Simulation summary

Q: What does GGA-PBE give for PdSb in F-43m (remark: doubtful)?
A: The mean carrier speed at the Fermi energy is 7.967 10⁵ m/s.

Task: estimate the PBE+D3(BJ) result for AlGa in No. 221 (remark: doubtful).
Answer: mean carrier speed at the Fermi energy 14.76 10⁵ m/s

Q: What does LDA give for L10 AuCu in P4/mmm (-0.5% biaxial strain in the (001) plane) (remark: doubtful)?
A: The mean carrier speed at the Fermi energy is 10.13 10⁵ m/s and the elastic strain energy is 0.350 meV per atom.

Task: estimate the BLYP result for Co2OS in P-6m2 (at 5 GPa).
Answer: mean carrier speed at the Fermi energy 1.808 10⁵ m/s

Task: estimate the r²SCAN result for titanium monosulphide (TiS) in No. 186.
Answer: mean carrier speed at the Fermi energy 1.849 10⁵ m/s

Task: estimate the r2SCAN+rVV10 result for silver bismuth diselenide (AgBiSe₂) in No. 123 (remark: doubtful).
Answer: mean carrier speed at the Fermi energy 3.793 10⁵ m/s

Q: What does LDA give for AuCu3-type Pb₃La ((001) plane strained biaxially by -1%) (remark: doubtful)?
A: The mean carrier speed at the Fermi energy is 5.286 10⁵ m/s.

Q: What does GGA-PBE give for CdNi in No. 187 (remark: doubtful)?
A: The mean carrier speed at the Fermi energy is 4.315 10⁵ m/s.

Task: estimate the RPBE result for BiCuAg₂ in No. 156 (remark: doubtful).
Answer: mean carrier speed at the Fermi energy 8.422 10⁵ m/s

Q: What does r2SCAN+SOC give for Pb₃Sn in No. 156 (at a pressure of 1.5 GPa)?
A: The mean carrier speed at the Fermi energy is 4.520 10⁵ m/s.

Task: estimate the GGA-PBEsol result for GaInNSb in No. 156 ((0001) plane strained biaxially by -1%) (remark: doubtful).
Answer: mean carrier speed at the Fermi energy 4.632 10⁵ m/s

Q: What does r²SCAN give for CdSnS₂ in No. 123 (at the lattice parameters of SnGeS₂) (remark: doubtful)?
A: The mean carrier speed at the Fermi energy is 6.919 10⁵ m/s.